First-principles data

Task: estimate the HSE06 on r2SCAN+rVV10 geometries result for NaNbO3 (4H) (stress-free, space group Cc) (remark: not checked against measurements; functionals give different forms of the 4H hexagonal cell; the 4H hexagonal cell's phonons weren't tested).
Answer: theoretical energy gap 4.3 eV

Task: estimate the HSE06 on r2SCAN+rVV10 geometries result for La-doped monoclinic HfO2 (P21/c) with La on 18.8% of cation sites and charge-compensating vacancies on 4.69% of O sites (0 GPa, Hf26La6O61 quasirandom supercell, single configuration) (remark: not checked against measurements).
Answer: theoretical energy gap (counting any defect levels) 5.5 eV